Calculated properties

Task: estimate the r2SCAN+rVV10 result for InMnLaTe3 [Cmcm].
Answer: E_f -0.97 eV atom⁻¹